{"formula": "YInS3", "sg": "No. 11", "case": "(001)-oriented surface", "xc": "r²SCAN", "surface energy [J/m2]": 0.07}
{"formula": "Sc3TaN4", "sg": "No. 65", "case": "(201)-oriented surface", "xc": "r²SCAN", "surface energy [J/m2]": 1.48}
{"formula": "Mg2Ni7", "sg": "C2/m", "case": "(13-1) surface", "xc": "GGA-PBEsol", "surface energy [J/m2]": 2.12}
{"formula": "BaB4S7", "sg": "No. 31", "case": "(101)-oriented surface", "xc": "r²SCAN", "remark": "may be polar", "surface energy [J/m2]": 0.53}
{"formula": "Fe7Co4Ga", "sg": "No. 2", "case": "(1-20)-oriented surface", "xc": "r²SCAN", "surface energy [J/m2]": 2.39}
{"formula": "Mg4TeSe3", "sg": "R-3m", "case": "(01-18) surface", "xc": "r2SCAN+rVV10", "surface energy [J/m2]": 0.48}
{"formula": "Tb3Cu4Sn4", "sg": "Immm", "case": "(121) surface", "xc": "r2SCAN+rVV10", "remark": "perhaps lowered by a distortion", "surface energy [J/m2]": 1.27}
{"formula": "Ti5In4Al", "sg": "No. 123", "case": "(103)-oriented surface", "xc": "GGA-PBEsol", "surface energy [J/m2]": 1.59}
{"formula": "Cs2MoI6", "sg": "No. 225", "case": "(111)-oriented surface", "xc": "r2SCAN+rVV10", "surface energy [J/m2]": 0.16}
{"formula": "Cs2Zn3SiP4", "sg": "No. 21", "case": "(131)-oriented surface", "xc": "r²SCAN", "surface energy [J/m2]": 0.38}
{"formula": "Ca3P2", "sg": "No. 164", "case": "(10-11)-oriented surface", "xc": "r²SCAN", "remark": "perhaps lowered by a distortion", "surface energy [J/m2]": 0.71}
{"formula": "NaCl", "sg": "No. 194", "case": "(0001)-oriented surface", "xc": "r²SCAN", "surface energy [J/m2]": 0.17, "experiment": "NaCl (Fm-3m): surface energy 0.3 J/m² (in air, splitting)"}